Calculated properties

According to PBEsol, Nb6C5N (space group P-31m) has a volume per atom of 11 A^3/atom.
According to PBEsol, PbZnSe2 (space group I-42d) has a density ρ of 6.983 g/cm³, a nearest-neighbor distance averaged over all atoms of 2.576 Å, a cell length a of 7.031 Å, a c-axis length of 8.285 Å and an average of the 4 shortest interatomic distances from the Pb site of 2.983 Å.
According to LDA, the rhenium niobium tungsten selenide ReNb₂WSe₈ (space group P6̄m2) has an electronic DOS in a window of about ±0.4 eV centered on the Fermi energy of 0.551 states/eV per atom.
According to GAM, NiB2SiO6 (space group R-3) has a volume per atom of 8 A^3/atom.
At the SCAN level, Sr3PbSn2O9 (space group P-3m1) shows a volume per atom of 14 A^3/atom.
According to PBEsol, Y₃Ni₂Ag₃ intermetallic (space group P6̄2m) has a theoretical electronic band gap of 0.0 eV.
At the r2SCANh level, hexagonal-diamond Ge (applied [0001]–[11̄00] shear of +1.5%) shows a theoretical Eg^dir of 0.507 eV.
According to PBEsol, SnPbMg2Se2Te2 (space group P3m1) (-1% biaxial strain in the (0001) plane) (remark: doubtful) has an effective mass of electrons of 0.40 mₑ.